Calculated properties

rhombohedral RhPd3PtZn5 (R3m, no. 160)
functional: DFT-r2SCAN
shear modulus: 33 GPa
Young's modulus: 92 GPa

orthorhombic UMoB4 (Cmmm, no. 65), nonmagnetic calculation
functional: DFT-r2SCAN
shear modulus: 203 GPa
Young's modulus: 483 GPa

tetragonal DyPtAuIn (P42/mmc, no. 131)
functional: DFT-PBE
shear modulus: 21 GPa
Young's modulus: 58 GPa

tetragonal CaCu2Ge2 (I4/mmm, no. 139)
functional: DFT-r2SCAN
shear modulus: 46 GPa
Young's modulus: 117 GPa